- zinc-blende BP (space group F-43m), interstitial C: DFT-r2SCAN nearest-neighbor C-B distance (charge state +1) 1.44 Å, nearest-neighbor C-B distance (charge state 0) 1.44 Å, nearest-neighbor C-B distance (charge state -1) 1.53 Å
- gas-phase reaction ScCl3(SMe2) → ScCl3 + Me2S: a collision-limit estimate on ωB97M(2)//PBE0-D3(BJ) (remark: not checked against measurements) log10 of an upper bound on the high-pressure rate constant in s⁻¹ at 200 °C 3.2, log10 of an upper bound on the high-pressure rate constant in s⁻¹ at 300 °C 5.7, log10 of an upper bound on the high-pressure rate constant in s⁻¹ at 400 °C 7.5